the Si3≡Si• center with its central Si replaced by B near the interface between Si2N2O and Si(001) (d_int = 1.0 Å (in Si, from interface #2)) was studied in r²SCAN (remark: one site in one model; not checked against measurements), where its passivation reaction energy (negative if exothermic) exchanging atoms with α-rhombohedral B and Si (Fermi level at mid-gap of Si) equals 0.91 eV.

a Si dangling bond (backed by three N) with B in place of the Si near the interface of Si3N4 on the polar faces of GaN (1.0 Å into the amorphous Si3N4 from interface 2, the N face, (000-1), of GaN against Si3N4) was studied in r²SCAN (remark: one site in one model; not checked against measurements), where its passivation reaction energy (negative if exothermic) exchanging atoms with α-rhombohedral B and Si (Fermi level at mid-gap of GaN) equals 0.36 eV.